Simulation summary

DFT (PBEsol) predicts that cubic perovskite cesium magnesium trichloride (space group Pm-3m) (remark: without LO-TO splitting) has an ω_max(Γ) of 247 1/cm.
DFT (PBEsol) predicts that ε-iron monosilicide (+1% isotropic strain within the (001) plane) has an E_strain of 2.938 meV/atom and an average in-plane stress (σxx + σyy)/2 (tensile > 0) of 4.438 GPa.